We ran r2SCAN+rVV10 on the band of the Ge-H stretch of GeH bonded to Ge and two Si (2 modes per cell) at the reacting site before the step BH3(g) + H* → BH2* + H2(g) (at a surface Ge atom next to Ge) on H-terminated Si(001)-(2×1) (2.4 nm² per periodic cell) and found that its avg. bond length (stretching bonds) is 1.538 angstrom and its Cartesian interatomic force constant along the bond is 15.2 eV/Å². When the band of the C-H stretch of CH bonded to two C (the higher in wavenumber of 2 such; one mode per cell) at the reacting site after the step O-H* + Hf(MeCp)2Me(OMe) → O-Hf(MeCp)2(OMe)* + CH4 on hydroxylated α-Al₂O₃(0001) with a bridging OH density of 15.3 nm⁻² (1.4 nm² per periodic cell) is calculated with PBEsol (remark: the product may have lower forms), the avg. bond length (stretching bonds) is 1.093 angstrom. When the band of the symmetric C-H stretch of CH3 bonded to N (4 modes per cell) at the reacting site after the step O-H* + HfCp(NMe2)3 → O-Hf(C5H5)(NMe2)2* + HNMe2 on α-cristobalite SiO₂(101) slab bearing 4.9 single silanols (≡Si-OH) per square nanometer of surface (1.6 nm² per periodic cell) is calculated with PBEsol (remark: the product may have lower forms), the avg. bond length (stretching bonds) is 1.110 angstrom. When the band of the antisymmetric Ga-N stretch of NH bonded to three Ga (mixed with the skeletal bend at NH bonded to three Ga; skeletal bend at Ga bonded to three N and O; 11 modes per cell) on GaN(101̄0) with 1 ML OH atop surface Ga and 1 ML H atop surface N (one per site) (1.0 nm² per periodic cell) is calculated with rev-vdW-DF2, the avg. bond length (stretching bonds) is 1.951 angstrom.